Calculated properties

Formula	Case	Theory	Quadrupole coupling constant of ⁶⁷Zn [MHz]	N↑ − N↓ in the atom's Voronoi cell [electrons]
zinc monoxide	Al–vacancy complex (Al$_{\mathrm{Zn}}$–V$_{\mathrm{Zn}}$), charge 0, spin 1/2, about C1 symmetry, nucleus: Zn with 4 O at 1.93 to 2.01 Å, 2.01 Å from the atom with the most spin	r²SCAN on HSE06 geometries	11.4	0.014